Relaxed structures from a DFT study of interstitial Ir in Al2O3 (R-3c)

They can include metastable forms and reference structures, such as a clean host or a free molecule. Learned potentials proposed many of the starting structures, and made any amorphous part.

A periodic cell (Al76IrO114, charge +3), relaxed in HSE06:
191
Lattice="4.7529 10.9763 -4.3267 7.1293 -9.6043 -4.3267 -11.8822 -1.372 -4.3267" pbc="T T T"
O -0.732 -1.489 -11.895
O 1.639 0.139 -11.897
O -0.924 1.367 -11.895
Al -0.014 -0.004 -11.046
Al 0.016 -2.733 -10.583
Al -2.38 1.377 -10.577
Al 2.4 1.324 -10.528
O 0.737 1.286 -9.751
O -3.799 -4.134 -9.736
O 0.937 -4.099 -9.736
O -1.642 -2.866 -9.737
O 3.106 -2.859 -9.729
O -4.018 -1.265 -9.737
O 0.732 -1.251 -9.74
O 5.478 -1.261 -9.737
O -1.447 0.007 -9.74
O 3.304 -0.02 -9.727
O -4.019 1.256 -9.743
O 5.475 1.258 -9.744
O 3.087 2.818 -9.654
O -1.649 2.862 -9.744
O -3.832 4.118 -9.737
O 0.895 4.149 -9.654
O -1.671 5.381 -9.727
O -1.594 -5.418 -9.642
Al 0.112 -5.452 -8.892
Al -4.841 -5.408 -8.892
Al 2.377 -1.382 -8.885
Al 7.124 -1.355 -8.905
Al -2.372 -1.345 -8.899
Al -4.737 2.74 -8.905
Al -0.028 2.734 -8.871
Al 4.775 2.726 -8.871
Al -2.387 6.865 -8.885
Al -2.377 -6.86 -8.628
Al -4.845 -8.246 -8.399
Al 2.404 -4.1 -8.408
Al -2.344 -4.029 -8.399
Al -4.738 -0.009 -8.426
Al 0.004 -0.007 -8.409
Al 4.755 -0.01 -8.405
Al 9.505 0.019 -8.426
Al -2.387 4.119 -8.405
Al -4.754 8.201 -8.408
Al 2.376 4.116 -8.216
O -0.949 -9.608 -7.56
O -3.105 -8.193 -7.581
O -0.859 -6.824 -7.581
O -5.471 -6.722 -7.56
O -3.168 -5.563 -7.581
O 1.435 -5.509 -7.57
O -5.453 -4.233 -7.57
O -0.711 -4.249 -7.56
O 4.031 -4.232 -7.567
O -3.108 -2.628 -7.569
O 1.651 -2.64 -7.568
O 6.399 -2.625 -7.565
O -5.678 -1.366 -7.569
O -0.921 -1.382 -7.583
O 3.831 -1.376 -7.565
O 8.572 -1.337 -7.577
O -3.099 -0.118 -7.578
O 1.652 -0.121 -7.581
O 6.4 -0.107 -7.571
O -5.446 1.477 -7.578
O -0.732 1.476 -7.578
O 4.039 1.475 -7.572
O 8.78 1.492 -7.578
O -3.294 2.743 -7.571
O 6.216 2.746 -7.578
O -5.474 4.003 -7.565
O -0.743 3.997 -7.572
O 8.786 4.011 -7.583
O -7.862 5.575 -7.555
O -3.108 5.603 -7.565
O -5.682 6.857 -7.567
O -0.932 6.862 -7.581
O -3.113 8.122 -7.568
O 1.442 2.73 -7.543
O 4.043 4.002 -7.543
O 1.641 5.618 -7.543
Al 9.49 -2.663 -6.776
Al -7.052 1.345 -6.776
Al -7.148 -6.859 -6.721
Al 2.386 -6.869 -6.72
Al -4.751 -2.73 -6.72
Al 0.009 -2.729 -6.721
Al 4.749 -2.736 -6.731
Al 2.386 1.345 -6.747
Al -2.382 1.364 -6.738
Al 7.138 1.373 -6.738
Al -4.745 5.488 -6.731
Al -0.029 5.493 -6.747
Al 4.771 5.511 -6.747
Al -2.369 9.588 -6.721
Al -2.377 -6.86 -6.338
Al 4.735 -5.479 -6.256
Al -7.129 -1.391 -6.256
Al 7.12 -1.358 -6.258
Al -4.738 2.745 -6.258
Al 2.373 -9.609 -6.25
Al -4.807 -5.484 -6.201
Al 0.029 -5.443 -6.201
Al -2.371 -1.371 -6.25
Al 2.378 -1.38 -6.246
Al -0.02 2.719 -6.247
Al 4.784 2.741 -6.247
Al -2.386 6.863 -6.246
Al 2.363 6.89 -6.247
Al 7.135 6.867 -6.246
O 3.109 2.61 -5.457
O 0.705 4.235 -5.457
O 3.313 5.505 -5.457
O 3.093 -8.116 -5.413
O 0.894 -6.864 -5.424
O 5.678 -6.849 -5.41
O 3.093 -5.599 -5.413
O -8.783 -4.004 -5.402
O -4.009 -4.025 -5.424
O 0.741 -3.988 -5.4
O 5.457 -3.998 -5.409
O -6.204 -2.753 -5.413
O -1.452 -2.747 -5.418
O 3.298 -2.74 -5.402
O -8.772 -1.506 -5.409
O -4.025 -1.494 -5.413
O 0.729 -1.484 -5.41
O 5.492 -1.491 -5.395
O -6.415 0.111 -5.41
O -1.657 0.108 -5.416
O 3.116 0.101 -5.408
O 0.917 1.341 -5.427
O -3.841 1.368 -5.411
O 5.682 1.373 -5.401
O -6.435 2.613 -5.409
O -1.654 2.625 -5.401
O -4.038 4.222 -5.395
O 5.508 4.241 -5.427
O -1.472 5.483 -5.408
O 0.701 6.767 -5.427
O 5.483 6.766 -5.408
O 3.099 8.352 -5.401
O 0.921 9.613 -5.416
O -1.609 -5.594 -5.328
O 7.865 -5.531 -5.315
O -8.649 1.345 -5.315
Al 2.376 4.117 -4.79
Al 4.727 -8.241 -4.573
Al 2.384 -4.11 -4.558
Al -9.532 -0.115 -4.565
Al -4.733 -0.017 -4.573
Al -0.013 -0.012 -4.578
Al 4.769 -0.002 -4.571
Al -2.388 4.103 -4.571
Al 4.746 8.248 -4.571
Al -2.373 -4.087 -4.545
Al 2.38 -6.852 -4.082
Al -4.763 -2.744 -4.082
Al 0.006 -2.736 -4.079
Al 4.725 -2.727 -4.081
Al -7.072 1.3 -4.072
Al 2.379 1.314 -4.131
Al -2.393 1.363 -4.099
Al -0.053 5.515 -4.131
Al 4.801 5.521 -4.131
O 1.537 2.793 -3.409
O 3.941 4.052 -3.409
O 1.649 5.505 -3.409
O 1.654 -5.368 -3.254
O -3.11 -2.849 -3.251
O -5.491 -1.256 -3.256
O -3.307 -0.001 -3.252
O -0.753 1.233 -3.251
O -0.921 -4.099 -3.245
O 3.836 -4.109 -3.242
O 1.652 -2.854 -3.238
O -0.732 -1.263 -3.244
O 4.025 -1.252 -3.24
O 1.449 -0.005 -3.238
O -5.476 1.262 -3.242
O 4.004 1.277 -3.228
O -3.099 2.856 -3.242
O -0.898 4.126 -3.228
Al -2.382 -1.363 -2.412
Al 2.371 -1.379 -2.404
Al -0.064 2.691 -2.449
Ir 2.376 4.117 -2.233
Al -0.008 -0.014 -1.932
O 0.921 -1.358 -1.068
O -1.649 -0.102 -1.084
O 0.726 1.522 -1.083

A periodic cell (Al76IrO114, charge +2, net moment 1 μB), relaxed in HSE06:
191
Lattice="4.7529 10.9763 -4.3267 7.1293 -9.6043 -4.3267 -11.8822 -1.372 -4.3267" pbc="T T T"
O -0.716 -1.512 -11.856
O 1.65 0.108 -11.905
O -0.886 1.393 -11.828
Al 0.03 -0.024 -11.029
Al -0.002 -2.753 -10.563
Al 2.381 1.377 -10.571
Al -2.376 1.368 -10.397
O -1.647 -5.375 -9.727
O -3.832 -4.119 -9.727
O 0.916 -4.11 -9.734
O -1.653 -2.864 -9.725
O 3.103 -2.843 -9.742
O -4.036 -1.268 -9.726
O 0.732 -1.264 -9.724
O 5.482 -1.252 -9.742
O -1.446 -0.013 -9.698
O 3.293 0.001 -9.74
O -4.04 1.257 -9.709
O 0.739 1.254 -9.731
O 5.455 1.257 -9.734
O -1.64 2.865 -9.712
O 3.105 2.86 -9.732
O -3.826 4.116 -9.749
O 0.926 4.116 -9.74
O -1.643 5.376 -9.745
Al -4.751 -5.477 -8.887
Al -0.006 -5.477 -8.892
Al -2.385 -1.398 -8.889
Al 2.383 -1.366 -8.893
Al 7.121 -1.383 -8.888
Al 0.026 2.75 -8.899
Al 4.744 2.748 -8.89
Al -4.77 2.761 -8.904
Al -2.37 6.861 -8.904
Al -4.702 -8.22 -8.385
Al -2.383 -4.118 -8.403
Al 2.359 -4.086 -8.431
Al 9.521 -0.079 -8.361
Al -4.779 -0.007 -8.408
Al 0.017 -0.018 -8.403
Al 4.751 0.006 -8.414
Al -2.368 4.141 -8.418
Al 2.383 4.117 -8.41
Al -4.747 8.22 -8.415
O -0.92 -9.604 -7.574
O -3.086 -8.344 -7.565
O -5.484 -6.761 -7.582
O -0.725 -6.745 -7.566
O -3.301 -5.493 -7.568
O 1.422 -5.447 -7.582
O -5.482 -4.233 -7.572
O -0.745 -4.219 -7.56
O 4.021 -4.17 -7.588
O -3.11 -2.632 -7.562
O 1.643 -2.62 -7.57
O 6.401 -2.629 -7.575
O -5.679 -1.373 -7.567
O -0.927 -1.373 -7.559
O 3.827 -1.352 -7.574
O 8.579 -1.399 -7.555
O -3.113 -0.122 -7.595
O 1.65 -0.108 -7.562
O 6.405 -0.112 -7.579
O -5.492 1.489 -7.576
O -0.713 1.486 -7.599
O 4.029 1.488 -7.571
O 1.461 2.743 -7.569
O 6.224 2.741 -7.583
O -3.307 2.757 -7.609
O -5.485 4.007 -7.583
O -0.717 4.011 -7.581
O 4.034 4.004 -7.576
O -7.856 5.586 -7.565
O -3.1 5.608 -7.582
O 1.65 5.589 -7.567
O -5.669 6.854 -7.573
O -0.922 6.863 -7.581
O -3.106 8.118 -7.58
O 8.794 1.426 -7.488
O 8.765 3.984 -7.535
Al -2.377 1.376 -6.91
Al 2.283 -6.81 -6.771
Al -2.37 -6.856 -6.723
Al -7.126 -6.848 -6.727
Al 9.509 -2.76 -6.716
Al -4.762 -2.748 -6.733
Al -0.002 -2.742 -6.728
Al 4.754 -2.694 -6.738
Al -7.134 1.366 -6.736
Al 2.384 1.37 -6.73
Al 7.106 1.356 -6.71
Al -4.751 5.497 -6.744
Al -0.003 5.495 -6.739
Al 4.757 5.486 -6.729
Al -2.41 9.592 -6.735
Al 4.725 -5.372 -6.286
Al -7.136 -1.377 -6.258
Al -2.38 -1.385 -6.254
Al 2.372 -1.371 -6.251
Al 4.745 2.745 -6.251
Al -4.784 2.767 -6.278
Al 0.023 2.759 -6.27
Al -2.38 6.875 -6.264
Al 7.131 6.858 -6.252
Al 2.3 -9.689 -6.248
Al -4.744 -5.485 -6.248
Al -0.028 -5.465 -6.246
Al 7.132 -1.379 -6.241
Al -9.472 2.756 -6.245
Al 2.375 6.81 -6.243
O -3.867 1.35 -5.479
O -1.665 2.689 -5.493
O -4.037 4.255 -5.451
O 3.05 -8.185 -5.389
O 0.919 -6.855 -5.419
O 5.667 -6.773 -5.415
O -1.654 -5.597 -5.402
O 3.103 -5.621 -5.429
O 7.872 -5.593 -5.405
O -8.761 -4.014 -5.42
O -4.024 -4 -5.408
O 0.725 -4.002 -5.406
O 5.487 -3.977 -5.414
O -6.205 -2.74 -5.412
O -1.458 -2.734 -5.39
O 3.297 -2.742 -5.413
O -8.781 -1.489 -5.414
O -4.022 -1.472 -5.398
O 0.727 -1.488 -5.402
O 5.479 -1.473 -5.413
O -6.421 0.111 -5.415
O -1.636 0.131 -5.445
O 3.095 0.111 -5.404
O -8.586 1.371 -5.406
O 0.905 1.375 -5.398
O 5.668 1.372 -5.411
O -6.403 2.636 -5.402
O 3.1 2.627 -5.41
O 0.724 4.228 -5.401
O 5.48 4.223 -5.418
O -1.45 5.514 -5.425
O 3.302 5.467 -5.406
O 0.728 6.744 -5.406
O 5.486 6.735 -5.41
O 3.108 8.285 -5.392
O 0.945 9.597 -5.395
Al -2.378 -4.118 -4.562
Al 2.375 -4.108 -4.572
Al -9.492 -0.008 -4.562
Al -4.804 -0.013 -4.595
Al 0.02 -0.023 -4.576
Al 4.746 -0.001 -4.57
Al 2.378 4.11 -4.566
Al -2.392 4.194 -4.62
Al -2.405 1.445 -4.452
Al 4.77 8.201 -4.55
Al 4.781 -8.306 -4.202
Al 2.356 -6.838 -4.077
Al -4.754 -2.756 -4.093
Al 0.002 -2.753 -4.082
Al 4.754 -2.743 -4.092
Al -7.143 1.379 -4.091
Al 2.385 1.368 -4.091
Al 0.008 5.498 -4.093
Al 4.746 5.481 -4.087
O -3.245 2.991 -3.404
O 1.649 -5.373 -3.252
O 3.834 -4.127 -3.264
O 4.031 -1.264 -3.251
O -5.467 1.247 -3.255
O -0.673 1.325 -3.265
O -0.945 4.123 -3.258
O -0.921 -4.119 -3.24
O -3.111 -2.884 -3.24
O 1.651 -2.859 -3.247
O -5.495 -1.268 -3.249
O -0.726 -1.24 -3.224
O -3.291 -0.088 -3.238
O 1.458 -0.006 -3.234
O 4.024 1.256 -3.248
O 1.674 2.859 -3.246
O 3.837 4.114 -3.241
O 1.648 5.367 -3.238
Al -2.349 -1.489 -2.367
Al 2.404 -1.396 -2.408
Al 0.076 2.828 -2.405
Ir -2.376 1.372 -2.163
Al 0.093 -0.051 -1.882
O 0.954 -1.414 -1.072
O 0.714 1.496 -1.072
O -1.508 -0.249 -0.923

A periodic cell (Al76IrO114, charge +1), relaxed in HSE06:
191
Lattice="4.7529 10.9763 -4.3267 7.1293 -9.6043 -4.3267 -11.8822 -1.372 -4.3267" pbc="T T T"
O 1.651 0.104 -11.892
O -0.704 -1.555 -11.787
O -0.883 1.426 -11.786
Al 0.024 -0.025 -11.025
Al 2.378 1.38 -10.566
Al -0.002 -2.753 -10.539
Al -2.372 1.366 -10.439
O -3.828 4.113 -9.758
O -1.642 5.371 -9.756
O -1.654 -5.382 -9.723
O -3.836 -4.126 -9.724
O 0.907 -4.105 -9.724
O -1.656 -2.872 -9.704
O 3.098 -2.825 -9.748
O -4.033 -1.266 -9.721
O 0.736 -1.259 -9.702
O 5.486 -1.25 -9.734
O -1.448 -0.01 -9.689
O 3.295 0.008 -9.735
O -4.037 1.261 -9.716
O 0.742 1.257 -9.718
O 5.464 1.254 -9.738
O -1.648 2.866 -9.712
O 3.112 2.86 -9.729
O 0.927 4.114 -9.744
Al -4.765 -5.489 -8.899
Al -0.012 -5.475 -8.886
Al -2.386 -1.393 -8.875
Al 2.386 -1.357 -8.882
Al 7.135 -1.381 -8.88
Al 4.759 2.747 -8.897
Al -4.767 2.758 -8.915
Al 0.02 2.753 -8.899
Al -2.369 6.855 -8.911
Al -4.69 -8.236 -8.383
Al -2.391 -4.117 -8.396
Al 2.35 -4.079 -8.426
Al -4.779 -0.002 -8.413
Al 0.015 -0.009 -8.396
Al 4.758 0.008 -8.412
Al -2.368 4.135 -8.425
Al 2.388 4.112 -8.411
Al -4.749 8.22 -8.414
Al 9.545 -0.06 -8.329
O -0.921 -9.6 -7.572
O -3.077 -8.341 -7.555
O -5.489 -6.771 -7.601
O -0.725 -6.746 -7.567
O -3.305 -5.499 -7.569
O 1.408 -5.443 -7.577
O -5.483 -4.239 -7.58
O -0.754 -4.216 -7.552
O 4.025 -4.099 -7.607
O -3.112 -2.629 -7.559
O 1.635 -2.612 -7.559
O 6.412 -2.624 -7.57
O -5.681 -1.373 -7.574
O 3.826 -1.336 -7.566
O -3.122 -0.116 -7.588
O 1.648 -0.101 -7.553
O 6.411 -0.111 -7.573
O -5.503 1.494 -7.591
O -0.717 1.495 -7.588
O 4.033 1.491 -7.571
O 1.462 2.746 -7.569
O 6.235 2.739 -7.597
O -3.31 2.755 -7.612
O -5.491 4.013 -7.6
O -0.713 4.02 -7.59
O 4.04 4.003 -7.581
O 8.778 3.982 -7.568
O -7.855 5.573 -7.561
O -3.096 5.612 -7.594
O 1.655 5.58 -7.568
O -5.664 6.851 -7.573
O -0.921 6.863 -7.587
O -3.109 8.118 -7.578
O -0.934 -1.357 -7.54
O 8.591 -1.395 -7.541
O 8.793 1.452 -7.479
Al -2.378 1.372 -6.882
Al 2.326 -6.823 -6.796
Al -4.75 5.507 -6.755
Al -7.127 -6.859 -6.739
Al -2.366 -6.854 -6.721
Al 9.514 -2.763 -6.71
Al -4.761 -2.75 -6.737
Al -0.015 -2.736 -6.716
Al 4.757 -2.685 -6.733
Al -7.137 1.363 -6.738
Al 2.382 1.374 -6.722
Al 7.117 1.364 -6.715
Al 0.002 5.501 -6.742
Al 4.765 5.483 -6.736
Al -2.415 9.596 -6.733
Al 2.316 -9.711 -6.262
Al -4.744 -5.489 -6.256
Al 4.715 -5.416 -6.336
Al -7.135 -1.38 -6.258
Al 4.747 2.743 -6.257
Al -4.803 2.79 -6.3
Al 0.019 2.765 -6.267
Al -2.382 6.893 -6.271
Al 7.132 6.857 -6.258
Al -0.012 -5.471 -6.248
Al -2.387 -1.354 -6.229
Al 2.36 -1.365 -6.239
Al 7.139 -1.378 -6.239
Al -9.482 2.748 -6.246
Al 2.383 6.811 -6.24
O 3.102 -8.214 -5.463
O 5.649 -6.89 -5.492
O -3.914 1.382 -5.494
O -1.676 2.759 -5.507
O -4.053 4.296 -5.499
O 0.938 -6.866 -5.428
O -1.647 -5.599 -5.403
O 3.107 -5.622 -5.433
O 7.857 -5.605 -5.408
O -8.758 -4.019 -5.422
O -4.024 -4.009 -5.412
O 0.722 -3.997 -5.403
O 5.474 -4.003 -5.425
O -6.208 -2.75 -5.422
O -1.467 -2.723 -5.381
O 3.292 -2.735 -5.406
O -8.77 -1.493 -5.402
O -4.042 -1.485 -5.415
O 0.707 -1.472 -5.39
O 5.482 -1.479 -5.411
O -6.419 0.11 -5.421
O 3.098 0.113 -5.403
O -1.69 0.199 -5.417
O -8.583 1.371 -5.405
O 0.907 1.379 -5.401
O 5.669 1.371 -5.416
O -6.413 2.647 -5.411
O 3.103 2.626 -5.411
O 0.726 4.233 -5.402
O 5.481 4.22 -5.428
O -1.44 5.546 -5.435
O 3.303 5.462 -5.407
O 0.739 6.744 -5.401
O 5.485 6.733 -5.413
O 3.115 8.293 -5.388
O 0.96 9.588 -5.373
Al -2.379 -4.121 -4.561
Al 2.377 -4.114 -4.575
Al -9.481 -0.012 -4.556
Al -4.797 -0.021 -4.589
Al -0.025 0.006 -4.553
Al 4.747 -0.003 -4.568
Al 2.379 4.102 -4.565
Al -2.418 4.278 -4.638
Al 4.77 8.201 -4.537
Al -2.534 1.666 -4.427
Al 4.825 -8.313 -4.273
Al 2.378 -6.847 -4.102
Al -4.759 -2.757 -4.097
Al 4.751 -2.751 -4.094
Al 0.003 -2.745 -4.071
Al -7.137 1.381 -4.095
Al 2.374 1.35 -4.081
Al 0.015 5.498 -4.087
Al 4.742 5.478 -4.094
O -3.309 3.175 -3.467
O 1.655 -5.382 -3.261
O 3.834 -4.13 -3.265
O -5.535 -1.292 -3.255
O -3.386 -0.227 -3.259
O -5.47 1.247 -3.272
O -0.938 4.125 -3.265
O -0.918 -4.125 -3.241
O -3.116 -2.911 -3.236
O 1.654 -2.868 -3.245
O -0.729 -1.265 -3.199
O 4.036 -1.269 -3.25
O 1.484 -0.03 -3.225
O -0.562 1.26 -3.242
O 4.023 1.253 -3.248
O 1.675 2.856 -3.244
O 3.835 4.11 -3.244
O 1.651 5.366 -3.234
Al -2.366 -1.497 -2.374
Al 2.401 -1.396 -2.406
Al 0.064 2.796 -2.408
Ir -2.319 1.16 -2.295
Al 0.066 -0.048 -1.84
O 0.963 -1.422 -1.062
O 0.744 1.495 -1.044
O -1.396 -0.227 -0.68

A periodic cell (Al76IrO114, charge +3), relaxed in DD-r2SCAN (32.2% exact exchange):
191
Lattice="4.7188 10.8976 -4.2966 7.0782 -9.5354 -4.2966 -11.797 -1.3622 -4.2966" pbc="T T T"
O -0.727 -1.478 -11.813
O 1.627 0.137 -11.815
O -0.916 1.357 -11.813
Al -0.013 -0.005 -10.969
Al 0.016 -2.714 -10.51
Al 2.382 1.316 -10.456
Al -2.363 1.367 -10.504
O -3.772 -4.107 -9.669
O 0.929 -4.07 -9.668
O -1.63 -2.845 -9.669
O 3.084 -2.838 -9.662
O -3.989 -1.257 -9.67
O 5.439 -1.253 -9.669
O 0.728 -1.243 -9.673
O -1.437 0.006 -9.673
O 3.279 -0.02 -9.659
O -3.989 1.247 -9.675
O 5.436 1.25 -9.677
O 0.731 1.276 -9.682
O -1.636 2.84 -9.677
O -3.805 4.089 -9.669
O -1.657 5.343 -9.659
O -1.584 -5.382 -9.57
O 3.066 2.798 -9.587
O 0.89 4.119 -9.587
Al -4.807 -5.371 -8.828
Al 0.111 -5.412 -8.828
Al 2.36 -1.372 -8.823
Al -2.355 -1.336 -8.837
Al 7.073 -1.345 -8.843
Al -4.702 2.72 -8.843
Al -0.027 2.714 -8.809
Al 4.741 2.707 -8.809
Al -2.369 6.815 -8.823
Al -2.36 -6.811 -8.566
Al 2.387 -4.071 -8.35
Al -4.703 -0.009 -8.368
Al 0.004 -0.007 -8.352
Al 9.437 0.019 -8.368
Al -4.72 8.142 -8.35
Al -4.81 -8.187 -8.341
Al -2.327 -4.001 -8.341
Al 4.721 -0.01 -8.348
Al -2.37 4.089 -8.348
Al 2.359 4.087 -8.163
O -0.941 -9.539 -7.507
O -3.081 -8.135 -7.525
O -0.853 -6.774 -7.525
O -5.432 -6.676 -7.507
O -3.146 -5.524 -7.525
O 1.426 -5.47 -7.518
O -5.414 -4.202 -7.518
O -0.707 -4.218 -7.507
O 4.003 -4.202 -7.515
O -3.086 -2.61 -7.517
O 1.639 -2.622 -7.516
O 6.353 -2.606 -7.513
O -5.637 -1.356 -7.516
O -0.913 -1.373 -7.531
O 3.804 -1.366 -7.513
O 8.511 -1.327 -7.525
O -3.077 -0.117 -7.526
O 1.64 -0.12 -7.529
O 6.353 -0.106 -7.519
O -5.405 1.465 -7.525
O -0.727 1.464 -7.526
O 4.009 1.463 -7.52
O 8.718 1.481 -7.526
O -3.269 2.724 -7.519
O 1.433 2.71 -7.491
O 6.173 2.725 -7.526
O -5.434 3.975 -7.513
O -0.738 3.969 -7.52
O 4.014 3.973 -7.491
O 8.723 3.983 -7.531
O -7.806 5.532 -7.502
O -3.086 5.562 -7.513
O 1.63 5.577 -7.491
O -5.641 6.807 -7.515
O -0.924 6.813 -7.529
O -3.091 8.065 -7.516
Al -7.096 -6.81 -6.673
Al 2.37 -6.82 -6.673
Al -4.717 -2.711 -6.673
Al 0.01 -2.71 -6.673
Al 4.715 -2.717 -6.683
Al 9.422 -2.642 -6.729
Al -7 1.335 -6.729
Al 2.368 1.335 -6.7
Al -2.365 1.354 -6.691
Al 7.087 1.362 -6.691
Al -4.711 5.448 -6.683
Al -0.028 5.454 -6.7
Al 4.737 5.47 -6.7
Al -2.352 9.52 -6.673
Al -2.36 -6.811 -6.295
Al 2.357 -9.54 -6.207
Al -4.771 -5.445 -6.159
Al 0.029 -5.406 -6.159
Al 4.701 -5.44 -6.213
Al -7.078 -1.381 -6.213
Al -2.355 -1.362 -6.207
Al 2.361 -1.371 -6.204
Al 7.068 -1.349 -6.216
Al -4.703 2.726 -6.216
Al -0.02 2.699 -6.205
Al 4.75 2.721 -6.205
Al -2.368 6.813 -6.204
Al 2.347 6.84 -6.205
Al 7.084 6.817 -6.204
O 3.072 -8.058 -5.376
O 0.888 -6.815 -5.386
O 5.638 -6.8 -5.373
O 3.071 -5.559 -5.376
O -8.719 -3.976 -5.365
O -3.98 -3.996 -5.386
O 0.736 -3.961 -5.363
O 5.419 -3.971 -5.372
O -6.16 -2.733 -5.376
O -1.442 -2.727 -5.38
O 3.274 -2.721 -5.365
O -8.709 -1.494 -5.372
O -3.996 -1.483 -5.376
O 0.724 -1.474 -5.373
O 5.453 -1.48 -5.358
O -6.369 0.11 -5.373
O -1.645 0.106 -5.379
O 3.094 0.099 -5.371
O 0.91 1.331 -5.391
O -3.814 1.358 -5.373
O 5.641 1.363 -5.364
O -6.39 2.596 -5.373
O -1.641 2.606 -5.364
O 3.087 2.592 -5.42
O -4.009 4.191 -5.358
O 0.701 4.204 -5.42
O 5.471 4.21 -5.391
O -1.462 5.444 -5.371
O 3.29 5.464 -5.42
O 0.697 6.72 -5.391
O 5.445 6.717 -5.371
O 3.077 8.291 -5.364
O 0.914 9.544 -5.379
O -1.597 -5.555 -5.29
O 7.812 -5.492 -5.273
O -8.588 1.338 -5.273
Al 2.359 4.087 -4.757
Al 4.694 -8.182 -4.54
Al -2.356 -4.058 -4.512
Al 2.367 -4.08 -4.526
Al -9.462 -0.115 -4.532
Al -4.699 -0.017 -4.54
Al -0.013 -0.013 -4.546
Al 4.734 -0.002 -4.539
Al -2.37 4.074 -4.539
Al 4.712 8.188 -4.539
Al 2.363 -6.803 -4.055
Al -4.728 -2.724 -4.055
Al 0.007 -2.717 -4.052
Al 4.691 -2.708 -4.054
Al 2.361 1.305 -4.105
Al -2.376 1.353 -4.072
Al -0.052 5.476 -4.105
Al 4.767 5.48 -4.105
Al -7.021 1.291 -4.044
O 1.525 2.77 -3.386
O 3.916 4.022 -3.386
O 1.636 5.467 -3.386
O 1.643 -5.331 -3.232
O -0.913 -4.07 -3.223
O 3.81 -4.08 -3.219
O -3.088 -2.827 -3.229
O 1.64 -2.833 -3.217
O -0.726 -1.256 -3.222
O -5.452 -1.247 -3.234
O 3.996 -1.243 -3.218
O -3.283 -0.001 -3.229
O 1.44 -0.006 -3.216
O -0.748 1.224 -3.229
O -5.437 1.254 -3.22
O 3.974 1.269 -3.206
O -3.076 2.835 -3.22
O -0.889 4.097 -3.206
Al -2.365 -1.354 -2.394
Al 2.354 -1.369 -2.387
Al -0.064 2.67 -2.433
Ir 2.359 4.087 -2.217
Al -0.007 -0.014 -1.92
O 0.914 -1.348 -1.061
O -1.636 -0.1 -1.077
O 0.723 1.511 -1.076
